Q: What does r²SCAN give for tetragonal InCuMg2S4 (I-42m)?
A: The one-third of the trace of the high-frequency dielectric tensor is 5.423 and the n_avg (long-wavelength limit, mean over directions) is 2.329.

Task: estimate the PET-OMAD-S (machine-learned potential) result for orthorhombic K3CsCl4 (Cmmm) (+3% (010) biaxial strain) (remark: without LO-TO splitting).
Answer: top zone-centre optical mode 158 1/cm

Q: What does optB86b-vdW give for tetragonal Ir2VMo (P4/mmm)?
A: The heat of formation is -0.41 eV per atom.

Task: estimate the LDA result for orthorhombic ZnCdTe2 (Pmm2) (remark: doubtful: it includes the strain energy of another functional's geometry).
Answer: heat of formation -0.35 eV per atom

Task: estimate the optB88-vdW result for Co4Ni3Pt3Cu2 (I4/mmm).
Answer: electronic density of states near the Fermi level (within about 0.4 eV) 1.055 states/eV per atom, spin polarisation in the vicinity of the Fermi level -51.66 % and maximum local spin moment 1.739 μB

Task: estimate the HSE06 result for RbTlI2O6 (Pm) (on the lattice of KRbI2O6).
Answer: calculated minimum direct energy gap 3.921 eV

Q: What does LDA give for tetragonal Cu2IrMg (P4/mmm)?
A: The lowest q = 0 optical phonon frequency ν_opt (minus sign if imaginary) is 166.3 1/cm.

Task: estimate the rVV10 result for Bi2As3P3S12 (Pm).
Answer: heat of formation -0.23 eV per atom

Q: What does PBEsol give for L12 InNi3 (uniaxial strain ∥ [001]: +1.2%)?
A: The electronic density of states near the Fermi level (within about 0.2 eV) is 1.038 states/eV per atom, the average band velocity magnitude at E_F is 2.299 10⁵ m/s, the spin polarisation in the vicinity of the Fermi level is -46.44 %, the maximum local spin moment is 0.252 μB, the ΔE vs. the undeformed cell is 0.653 meV per atom and the uniaxial stress (+ tensile, − compressive) is 1.359 GPa.

Task: estimate the PBEsol result for Cu3AgGe2S4Te2 (P1).
Answer: bulk modulus B_0 70 GPa

Task: estimate the TASK result for Na4Cd2S2TeSe (Cm).
Answer: conduction-band effective mass 0.22 m_e

Task: estimate the HISS+SOC result for cubic AuBa2Sb (Fm-3m).
Answer: average volume per atom 35.3 Å³ per atom

Q: What does LDA (VWN) give for trigonal Ag2SrS2 (P-3m1)?
A: The conduction-band effective mass is 0.13 m_e.

Q: What does r²SCAN+D3(BJ) give for Zn2Al2Se5 (P-3m1) (remark: without LO-TO splitting)?
A: The top zone-centre optical mode is 478 1/cm.

Q: What does optPBE-vdW give for orthorhombic Ga3Rh6Zr2Hf (Immm)?
A: The average volume per atom is 15.9 Å³ per atom.

Q: What does r²SCAN give for Ti2Ir3RhSn2 (C222)?
A: The density is 13.41 g/cm3, the average nearest-neighbour interatomic distance is 2.753 Å, the lattice parameter a is 5.810 Å, the unit-cell parameter b is 7.430 Å, the c is 5.810 Å and the mean interatomic distance between rhodium and its 12 nearest neighbouring atoms is 2.815 Å.